When CaTi2Pt2 (I4/mmm, tetragonal) is calculated with PBEsol (remark: without LO-TO splitting), the highest zone-center phonon is 302 cm-1.